Simulation summary

Neutral nickel on the cobalt site (site 1 of 2) in FeCo2NiSe6 in R3 (30-atom supercell) was studied in r2SCAN meta-GGA, where its density of states N(E) averaged over approximately E_F ± 0.4 eV equals 0.577 states/eV per atom.
An iodine substitutional on sulfur (site 3 of 4) in TiMoS2Se2 in Pm (I doping level: 12.5%) was studied in rVV10, where its density of states N(E) averaged over approximately E_F ± 0.4 eV equals 0.481 states/eV per atom.
Bi3TeS3 in Cm was studied in N12, where its density of states N(E) averaged over approximately E_F ± 0.4 eV equals 0.313 states/eV per atom.
A zinc substitutional on gallium in Pt4GaSn in P4/mmm (1/4 substitution) was studied in r2SCAN+SOC, where its density of states N(E) averaged over approximately E_F ± 0.4 eV equals 0.351 states/eV per atom.
Within HSE06 hybrid DFT, a neutral missing zinc atom in Ca2LaZn2Ga2 in R-3m (28-atom supercell) is found to have a density of states N(E) averaged over approximately E_F ± 0.4 eV of 0.461 states/eV per atom.
Within r2SCAN meta-GGA, a silver substitutional on copper (site 1 of 3) in CoCu6 in R-3m (Ag doping level: 16.7%) is found to have a density of states N(E) averaged over approximately E_F ± 0.4 eV of 0.392 states/eV per atom, a near-E_F spin polarization of -30.19 %, a total spin moment per cell of 1.841 μ_B and a highest spin moment of any atom of 1.922 μ_B.
Neutral zinc on the scandium site in Ca3Sc3ZnS8 in R-3m (60-atom supercell) was studied in DFT-LDA (remark: doubtful), where its density of states N(E) averaged over approximately E_F ± 0.4 eV equals 0.228 states/eV per atom.
Within r2SCAN meta-GGA, a silicon substitutional on germanium in TiCu2Ge in P4/mmm (Si doping level: 25%) is found to have a density of states N(E) averaged over approximately E_F ± 0.4 eV of 0.538 states/eV per atom.
Within DFT (PBEsol), a neutral missing palladium atom (site 5 of 5) in HfPd14Ag in P4/mmm (32-atom supercell) is found to have a density of states N(E) averaged over approximately E_F ± 0.4 eV of 1.116 states/eV per atom.
Hf2MnIr2NiAl2 in P-4m2 was studied in r2SCAN meta-GGA, where its density of states N(E) averaged over approximately E_F ± 0.4 eV equals 0.499 states/eV per atom.
Within DFT-LDA, a titanium substitutional on iridium (site 1 of 2) in TaIr in Pmma (1/12 substitution) is found to have a density of states N(E) averaged over approximately E_F ± 0.4 eV of 0.804 states/eV per atom.
Within HISS, a lead substitutional on copper in Ba2AuCuAs2 in P-6m2 (1/4 substitution) is found to have a density of states N(E) averaged over approximately E_F ± 0.4 eV of 0.131 states/eV per atom.
A neutral Ca-on-Pu antisite in CaPuO4 in R-3m (24-atom cell) was studied in DFT (PBEsol) (remark: doubtful), where its density of states N(E) averaged over approximately E_F ± 0.4 eV equals 0.389 states/eV per atom, its near-E_F spin polarization equals -1.90 %, its total spin moment per cell equals 3.937 μ_B and its highest spin moment of any atom equals 0.987 μ_B.
HfRh6Sb in P4/mmm was studied in optB86b-vdW, where its density of states N(E) averaged over approximately E_F ± 0.4 eV equals 0.757 states/eV per atom.
A neutral missing magnesium atom (next to 4 Mg and 4 Zn) in Mg2ScZn in F-43m (32-atom supercell) was studied in DFT-LDA, where its density of states N(E) averaged over approximately E_F ± 0.4 eV equals 0.468 states/eV per atom.
Within DFT (PBEsol), a neutral missing strontium atom in SrZn2Al6 in P4/mmm (36-atom supercell) is found to have a density of states N(E) averaged over approximately E_F ± 0.4 eV of 0.423 states/eV per atom.
A magnesium substitutional on scandium in SrScSb in P4/nmm (1/8 substitution) was studied in HSE06 hybrid DFT, where its density of states N(E) averaged over approximately E_F ± 0.4 eV equals 0.602 states/eV per atom.
Within SOGGA, a tantalum substitutional on niobium (15-fold site) in Nb6Zn7 in R-3m (1/24 substitution) is found to have a density of states N(E) averaged over approximately E_F ± 0.4 eV of 0.672 states/eV per atom.
A mercury substitutional on aluminum (next to 3 Al and 8 Cu) in η2-AlCu in C2/m (Hg doping level: 10%) was studied in r2SCAN+SOC, where its density of states N(E) averaged over approximately E_F ± 0.4 eV equals 0.215 states/eV per atom.
A vanadium substitutional on cobalt in chi-WCo3 (1/18 substitution) was studied in HSE06 hybrid DFT, where its density of states N(E) averaged over approximately E_F ± 0.4 eV equals 0.366 states/eV per atom, its near-E_F spin polarization equals 31.59 % and its highest spin moment of any atom equals 1.470 μ_B.
Within r2SCAN meta-GGA, S substituting for B in ThRh2B2C in I4/mmm (1 in 10) is found to have a density of states N(E) averaged over approximately E_F ± 0.4 eV of 0.284 states/eV per atom.
A neutral missing iodine atom (site 2 of 3) in CuI3 in P-1 (32-atom supercell) was studied in DFT-LDA, where its density of states N(E) averaged over approximately E_F ± 0.4 eV equals 0.657 states/eV per atom.
Within r2SCAN meta-GGA, neutral magnesium on the gallium site (5-fold site) in Sr2MgAg4Ga3 in P-4m2 (30-atom supercell) is found to have a density of states N(E) averaged over approximately E_F ± 0.4 eV of 0.478 states/eV per atom.
A copper substitutional on chromium (8-fold site) in Cr3Au5 in Cmmm (Cu doping level: 16.7%) was studied in DFT (PBEsol) (remark: not the ground state), where its density of states N(E) averaged over approximately E_F ± 0.4 eV equals 0.678 states/eV per atom, its near-E_F spin polarization equals 41.51 %, its total spin moment per cell equals 20.02 μ_B and its highest spin moment of any atom equals 3.654 μ_B.